First-principles data

formula & space group & method & density [g/cm³] & cohesive energy [eV/atom] & states at Fermi level [per eV per atom] \\
\hline
OsRe$_2$WN & P6$_3$mc & DFT-r2SCAN & 19.73 & 7.36 & 0.424 \\